When Ca2AuP in Amm2 is calculated with DFT-r2SCAN, the Vzz at the P nucleus is -4.38 ×10²¹ V/m² and the P quadrupolar asymmetry parameter ηQ is 0.15.